Q: What does r2SCAN give for the zirconium titanium nitride Zr₂TiN₂ (C2/m)?
A: The unit cell dimension a is 10.16 Å, the lattice parameter b is 4.682 Å, the c is 6.215 Å, the D_calc is 6.358 g/cm^3, the mean nearest-neighbour (NN) spacing is 2.117 Å and the conventional-cell β is 114.2 °.

Q: What does PBEsol give for Nb substituting for U in UH2O4 (Cmce) (1 in 8)?
A: The unit cell dimension a is 4.179 Å, the lattice parameter b is 10.11 Å, the c is 6.816 Å, the mean dopant-site bond length (CN = 2) is 1.799 Å and the relative change in volume per atom is -0.647 %.

Q: What does r2SCAN give for Co_{Cu} (site 1 of 2) in Y-124 (Ba₂YCu₄O₈) (x_Co = 25%)?
A: The unit cell dimension a is 3.840 Å, the lattice parameter b is 27.38 Å, the c is 3.856 Å, the mean dopant-site bond length (CN = 4) is 1.871 Å and the relative change in volume per atom is 0.803 %.

Q: What does PBEsol give for Sn_{In} in intermetallic PaRu₂In (I4/mmm) (25% Sn doping, -0.8% biaxial strain in the (001) plane)?
A: The unit cell dimension a is 4.630 Å, the c is 6.786 Å, the mean dopant-site bond length (CN = 8) is 2.836 Å and the relative change in volume per atom is 1.249 %.

Q: What does r2SCAN give for As_{Te} in RbSbTe₂ (R3̄m) (1 out of 14)?
A: The unit cell dimension a is 4.459 Å, the c is 25.90 Å, the mean dopant-site bond length (CN = 3) is 2.785 Å and the relative change in volume per atom is -1.521 %.

Q: What does PBEsol give for a (010) film of Ge9C (about 8 Å thick)?
A: The unit cell dimension a is 9.452 Å, the lattice parameter b is 12.75 Å, the mean nearest-neighbour (NN) spacing is 2.252 Å and the height difference Δz between the highest and lowest atoms is 6.985 Å.

Task: estimate the rVV10 result for Mn substituting for Sb (6-fold site) in YSb4Te7 (P-3m1) (1 in 12).
Answer: unit cell dimension a 4.404 Å, c 24.05 Å, mean dopant-site bond length (CN = 6) 2.951 Å and relative change in volume per atom -1.847 %

Task: estimate the r2SCAN+D3(BJ) result for Sb_{Se} (site 2 of 4) in ordered In₀.₂₅Ga₀.₇₅Se (Pmm2) (1 out of 16).
Answer: unit cell dimension a 3.845 Å, lattice parameter b 16.30 Å, c 6.649 Å, mean dopant-site bond length (CN = 3) 2.673 Å and relative change in volume per atom 0.605 %

Q: What does r2SCAN give for As_{Ni} (site 2 of 3) in barium nickel oxide Ba₆Ni₅O₁₅ (R32) (1 out of 5)?
A: The unit cell dimension a is 9.985 Å, the c is 12.83 Å, the mean dopant-site bond length (CN = 6) is 1.866 Å and the relative change in volume per atom is 1.925 %.

Task: estimate the r2SCAN+D3(BJ) result for As_{Se} (site 2 of 3) in ordered VSnS₂.₅Se₁.₅ (Pm) (1 out of 6).
Answer: unit cell dimension a 6.490 Å, lattice parameter b 3.600 Å, c 11.03 Å, mean dopant-site bond length (CN = 3) 2.607 Å and relative change in volume per atom -0.931 %

Task: estimate the PBEsol result for ThSi2-type YSi₂.
Answer: unit cell dimension a 3.898 Å and c 14.78 Å
In experiments on it, a = 4.04, c = 13.42 Å (alpha-ThSi2 type).

Q: What does r2SCAN+D3(BJ) give for Ga_{Hg} in mercury zinc sulfide Hg₂ZnS₃ (C2) (x_Ga = 12.5%)?
A: The unit cell dimension a is 6.434 Å, the lattice parameter b is 4.338 Å, the c is 9.406 Å, the mean dopant-site bond length (CN = 2) is 2.300 Å and the relative change in volume per atom is -0.737 %.

Q: What does PBEsol give for Mn2FeGa (Fm-3m)?
A: The unit cell dimension a is 5.771 Å, the D_calc is 8.138 g/cm^3, the mean nearest-neighbour (NN) spacing is 2.499 Å and the shortest interatomic distance is 2.499 Å.

Q: What does r2SCAN give for Al substituting for Hg (next to 2 Se and 2 Te) in Hg4SSe2Te (Pmm2) (1 in 16)?
A: The unit cell dimension a is 4.398 Å, the lattice parameter b is 8.745 Å, the c is 6.211 Å, the mean dopant-site bond length (CN = 4) is 2.535 Å and the relative change in volume per atom is -0.347 %.

Q: What does HSE06 give for Cs_{K} in potassium hafnium hydride K₂HfH₆ (P6̄2m) (1 out of 12)?
A: The unit cell dimension a is 6.406 Å, the c is 3.278 Å, the mean dopant-site bond length (CN = 9) is 2.834 Å and the relative change in volume per atom is 2.321 %.

Q: What does HSE06 give for the potassium tin fluoride KSnF₃ (R3̄)?
A: The unit cell dimension a is 6.755 Å and the c is 15.57 Å.

Task: estimate the r2SCAN result for Ag substituting for Cu (site 1 of 2) in SrCu3 (R-3m) (1 in 24).
Answer: unit cell dimension a 4.207 Å, c 15.71 Å, mean dopant-site bond length (CN = 6) 2.539 Å and relative change in volume per atom 1.314 %

Q: What does r2SCAN+rVV10 give for K_{Hf} in 1T-HfTe₂ (1 out of 9)?
A: The unit cell dimension a is 4.027 Å, the c is 6.708 Å, the mean dopant-site bond length (CN = 6) is 3.186 Å and the relative change in volume per atom is 1.900 %.

Q: What does r2SCAN give for Pt_{Ti} (site 3 of 4) in titanium vanadium oxide TiVO₃ (P1) (1 out of 8) (remark: not the ground state)?
A: The unit cell dimension a is 5.046 Å, the lattice parameter b is 5.512 Å, the c is 7.522 Å, the mean dopant-site bond length (CN = 6) is 2.328 Å and the relative change in volume per atom is 1.246 %.

Q: What does r2SCAN+D3(BJ) give for Pd_{Pt} in 1T-PtS₂ (x_Pd = 16.7%)?
A: The unit cell dimension a is 3.548 Å, the c is 5.099 Å, the mean dopant-site bond length (CN = 6) is 2.391 Å and the relative change in volume per atom is -0.036 %.

Q: What does HSE06 give for Ag_{Cu} in Cu₂CdSiSe₂Te₂ (Fmm2) (x_Ag = 25%)?
A: The unit cell dimension a is 8.439 Å, the lattice parameter b is 8.581 Å, the c is 11.59 Å, the mean dopant-site bond length (CN = 4) is 2.688 Å and the relative change in volume per atom is 3.058 %.

Task: estimate the r2SCAN result for Zr_{Nb} in intermetallic NbAu₂ (P6/mmm) (1 out of 9).
Answer: unit cell dimension a 4.671 Å, c 2.752 Å, mean dopant-site bond length (CN = 14) 3.007 Å and relative change in volume per atom 0.720 %

Task: estimate the HSE06 result for vanadium substituting for Mo in InMoO₄F (C2/m) (1 out of 4).
Answer: unit cell dimension a 9.199 Å, lattice parameter b 7.059 Å, c 8.832 Å, mean dopant-site bond length (CN = 4) 1.708 Å and relative change in volume per atom 0.027 %

Q: What does r2SCAN give for ordered Ta₀.₈₇₅Nb₀.₁₂₅C (P2/m)?
A: The unit cell dimension a is 5.468 Å, the lattice parameter b is 3.156 Å and the c is 10.47 Å.

Q: What does r2SCAN give for the magnesium yttrium scandium selenide MgYSc₄Se₈ (R3m)?
A: The unit cell dimension a is 7.957 Å and the c is 19.80 Å.

Q: What does r2SCAN give for the lanthanum copper germanide La₂Cu₃Ge (Fmmm)?
A: The unit cell dimension a is 8.013 Å, the lattice parameter b is 8.658 Å and the c is 14.88 Å.

Task: estimate the r2SCAN result for Li_{Pd} (site 2 of 3) in intermetallic Zr₃Pd₄ (R3̄) (1 out of 16).
Answer: unit cell dimension a 12.57 Å, c 5.562 Å, mean dopant-site bond length (CN = 8) 2.913 Å and relative change in volume per atom 0.345 %

Task: estimate the r2SCAN result for ordered ZnGe₀.₅Si₀.₅N₂ (I4̄).
Answer: unit cell dimension a 4.501 Å and c 8.519 Å

Q: What does PBEsol give for Fe_{Cu} in intermetallic Ca₃Cu₂Al₇ (C2/m) (1 out of 6)?
A: The unit cell dimension a is 9.575 Å, the lattice parameter b is 5.526 Å, the c is 9.090 Å, the mean dopant-site bond length (CN = 6) is 2.495 Å and the relative change in volume per atom is -0.213 %.

Q: What does HSE06 give for N_{O} (site 5 of 5) in Lu₂Si₂O₇ (P2₁/m) (1 out of 28)?
A: The unit cell dimension a is 5.039 Å, the lattice parameter b is 7.955 Å, the c is 7.302 Å, the average distance from the dopant site to its nearest neighbor is 1.699 Å and the relative change in volume per atom is 0.744 %.

Q: What does r2SCAN give for La₂Pd₂PAsO₂ (P4mm)?
A: The unit cell dimension a is 4.201 Å and the c is 8.314 Å.

Task: estimate the r2SCAN result for AgInSSe (I2₁2₁2₁).
Answer: unit cell dimension a 5.932 Å, lattice parameter b 6.097 Å and c 11.60 Å